Computed values

| formula | space group | method | density of states within about 0.4 eV of the Fermi level [states/eV per atom] |
|---|---|---|---|
| Ti₆Bi₂N | P3̄m1 | HSE06 | 0.657 |
| CaIn₃Bi₂ | C2/c | HSE06 | 0.362 |